Simulation summary

C₁₆H₄Cl₄N₄ (space group P1̄)
functional: r²SCAN50
theoretical Eg: 4.4 eV

Mo₆SnGe (space group P4/mmm)
functional: r²SCAN+rVV10+SOC
density of electronic states g(E) within roughly 0.2 eV on either side of the Fermi level: 0.858 states/eV per atom

CaZn2O3 (space group P3m1)
functional: GW (G₀W₀@PBE)
theoretical Eg: 2.4 eV

FeAu7 (space group I4/mmm)
functional: BEEF-vdW
magnetic moment per atom: 0.0 μB per atom